Computed values

Task: estimate the r2SCAN result for Y$_5$Ge$_3$C (P6$_3$/mcm, No. 193).
Answer: unscreened Drude plasma frequency ħω_p 1.90 eV, minimum Drude plasma frequency over polarization directions 1.09 eV, first (lowest) plasmon energy 14.92 eV, solar absorptivity of the opaque material 54 %, luminous transmittance of a 10 nm thick film 29 % and width of the hyperbolic frequency range 0.00 eV

Task: estimate the r2SCAN result for Fe$_4$Pd$_5$Cu (P4/mmm, No. 123).
Answer: unscreened Drude plasma frequency ħω_p 6.36 eV, minimum Drude plasma frequency over polarization directions 5.99 eV, negative of the ratio of the real to the imaginary part of the permittivity at 633 nm 0.28, solar absorptivity of the opaque material 34 %, luminous transmittance of a 10 nm thick film 21 % and width of the hyperbolic frequency range 0.00 eV

Task: estimate the r2SCAN result for Ba$_2$Pt$_4$GaGe$_3$ (P$\bar{4}$m2, No. 115).
Answer: unscreened Drude plasma frequency ħω_p 4.16 eV, minimum Drude plasma frequency over polarization directions 3.16 eV, first (lowest) plasmon energy 12.53 eV, negative of the ratio of the real to the imaginary part of the permittivity at 633 nm 0.53, solar absorptivity of the opaque material 39 % and luminous transmittance of a 10 nm thick film 34 %

Q: What does r2SCAN give for NiIr2Zn3 (Cmmm)?
A: The unscreened Drude plasma frequency ħω_p is 5.80 eV, the minimum Drude plasma frequency over polarization directions is 5.37 eV, the first (lowest) plasmon energy is 16.50 eV, the negative of the ratio of the real to the imaginary part of the permittivity at 633 nm is 0.11, the solar absorptivity of the opaque material is 38 % and the luminous transmittance of a 10 nm thick film is 26 %.

Task: estimate the r2SCAN result for Sr$_2$Au$_5$Al$_3$ (Ibam, No. 72).
Answer: unscreened Drude plasma frequency ħω_p 3.97 eV, minimum Drude plasma frequency over polarization directions 3.65 eV, first (lowest) plasmon energy 8.65 eV, negative of the ratio of the real to the imaginary part of the permittivity at 633 nm 0.93, solar absorptivity of the opaque material 27 % and luminous transmittance of a 10 nm thick film 32 %

Task: estimate the r2SCAN result for Zr$_3$Ni$_2$Ru (P4/mmm, No. 123).
Answer: unscreened Drude plasma frequency ħω_p 4.43 eV, minimum Drude plasma frequency over polarization directions 3.85 eV, first (lowest) plasmon energy 12.84 eV, negative of the ratio of the real to the imaginary part of the permittivity at 633 nm 0.10, solar absorptivity of the opaque material 42 % and luminous transmittance of a 10 nm thick film 30 %

Q: What does r2SCAN give for ZrIr$_2$Pd (P4/mmm, No. 123)?
A: The unscreened Drude plasma frequency ħω_p is 5.60 eV, the minimum Drude plasma frequency over polarization directions is 5.03 eV, the first (lowest) plasmon energy is 13.27 eV, the solar absorptivity of the opaque material is 41 %, the luminous transmittance of a 10 nm thick film is 18 % and the width of the hyperbolic frequency range is 0.00 eV.

Q: What does r2SCAN give for YZrNi$_2$P$_2$ (P6$_3$/mmc, No. 194)?
A: The unscreened Drude plasma frequency ħω_p is 3.17 eV, the minimum Drude plasma frequency over polarization directions is 2.80 eV, the first (lowest) plasmon energy is 17.91 eV, the solar absorptivity of the opaque material is 54 %, the luminous transmittance of a 10 nm thick film is 38 % and the width of the hyperbolic frequency range is 0.07 eV.

Q: What does r2SCAN give for ScTiRu$_2$ (P4/mmm, No. 123)?
A: The unscreened Drude plasma frequency ħω_p is 6.00 eV, the minimum Drude plasma frequency over polarization directions is 5.68 eV, the first (lowest) plasmon energy is 10.91 eV, the solar absorptivity of the opaque material is 43 %, the luminous transmittance of a 10 nm thick film is 16 % and the width of the hyperbolic frequency range is 0.00 eV.

Q: What does r2SCAN give for Sr$_3$Pt$_8$Bi (R3m, No. 160)?
A: The unscreened Drude plasma frequency ħω_p is 3.21 eV, the minimum Drude plasma frequency over polarization directions is 2.81 eV, the solar absorptivity of the opaque material is 42 %, the luminous transmittance of a 10 nm thick film is 23 %, the width of the hyperbolic frequency range is 0.00 eV and the average interband contribution to Im(ε) in the 800–2500 nm range is 39.

Task: estimate the r2SCAN result for Cu$_5$Zn$_6$ (Immm, No. 71).
Answer: unscreened Drude plasma frequency ħω_p 8.05 eV, minimum Drude plasma frequency over polarization directions 7.54 eV, first (lowest) plasmon energy 12.87 eV, negative of the ratio of the real to the imaginary part of the permittivity at 633 nm 3.4, solar absorptivity of the opaque material 18 % and luminous transmittance of a 10 nm thick film 49 %

Task: estimate the r2SCAN result for Ba$_2$PtCuAl$_4$ (Amm2, No. 38).
Answer: unscreened Drude plasma frequency ħω_p 3.76 eV, minimum Drude plasma frequency over polarization directions 2.65 eV, first (lowest) plasmon energy 11.14 eV, negative of the ratio of the real to the imaginary part of the permittivity at 633 nm 0.21, solar absorptivity of the opaque material 45 % and luminous transmittance of a 10 nm thick film 39 %

Task: estimate the r2SCAN result for Y2Pd5Zn2In (P4/mbm).
Answer: unscreened Drude plasma frequency ħω_p 3.90 eV, minimum Drude plasma frequency over polarization directions 3.09 eV, first (lowest) plasmon energy 10.79 eV, negative of the ratio of the real to the imaginary part of the permittivity at 633 nm 0.49, solar absorptivity of the opaque material 39 % and luminous transmittance of a 10 nm thick film 33 %

Q: What does r2SCAN give for CaLaNi$_8$C$_2$ (P6/mmm, No. 191)?
A: The unscreened Drude plasma frequency ħω_p is 2.62 eV, the minimum Drude plasma frequency over polarization directions is 2.22 eV, the first (lowest) plasmon energy is 11.23 eV, the solar absorptivity of the opaque material is 42 %, the luminous transmittance of a 10 nm thick film is 22 % and the width of the hyperbolic frequency range is 0.00 eV.

Task: estimate the r2SCAN result for PbTaSe$_2$ (P$\bar{6}$m2, No. 187).
Answer: unscreened Drude plasma frequency ħω_p 4.45 eV, minimum Drude plasma frequency over polarization directions 2.58 eV, first (lowest) plasmon energy 18.27 eV, solar absorptivity of the opaque material 53 %, luminous transmittance of a 10 nm thick film 44 % and width of the hyperbolic frequency range 0.39 eV

Task: estimate the r2SCAN result for Hf$_2$PdPt (Amm2, No. 38).
Answer: unscreened Drude plasma frequency ħω_p 3.80 eV, minimum Drude plasma frequency over polarization directions 3.43 eV, first (lowest) plasmon energy 13.32 eV, negative of the ratio of the real to the imaginary part of the permittivity at 633 nm 0.21, solar absorptivity of the opaque material 43 % and luminous transmittance of a 10 nm thick film 29 %